Calculated properties

SbO(AsO4) [Pnma] was studied in r²SCAN+rVV10, where its density-of-states mass of the electrons equals 0.34 mₑ, its electron mass in the lightest direction equals 0.30 mₑ, its electron mass in the heaviest direction equals 0.41 mₑ, its electrons' distance to the next band at their edge equals 2.11 eV, its density-of-states mass of the holes equals 6.59 mₑ and its hole mass in the lightest direction equals 2.07 mₑ.
Li2SnF6 [P-31m, #162] was studied in r²SCAN+rVV10, where its density-of-states mass of the electrons equals 0.80 mₑ, its electron mass in the lightest direction equals 0.81 mₑ, its electron mass in the heaviest direction equals 0.81 mₑ, its density-of-states mass of the holes equals 23.65 mₑ, its hole mass in the lightest direction equals 6.52 mₑ and its hole mass in the heaviest direction equals 16.98 mₑ.
Within DFT (r2SCAN), TlGaF6 [R-3, #148] is found to have a density-of-states mass of the electrons of 0.58 mₑ, an electron mass in the lightest direction of 0.55 mₑ, an electron mass in the heaviest direction of 0.61 mₑ, an electrons' distance to the next band at their edge of 5.00 eV, a density-of-states mass of the holes of 10.75 mₑ and a hole mass in the lightest direction of 4.24 mₑ.
CdCl2 [R-3m, #166] was studied in r²SCAN+D4, where its density-of-states mass of the electrons equals 0.39 mₑ, its electrons' least distance to the next band, among the states near their edge equals 2.55 eV, its electron mass in the lightest direction equals 0.38 mₑ, its electron mass in the heaviest direction equals 0.45 mₑ, its electrons' distance to the next band at their edge equals 2.64 eV and its density-of-states mass of the holes equals 11.97 mₑ.